{"formula": "tetragonal Al₂Ni₃PdTi₂", "sg": "P4̄m2, no. 115", "xc": "PET-OMat-S (machine-learned potential)", "lowest optical phonon at the zone centre (negative if imaginary) [cm⁻¹]": 56.47}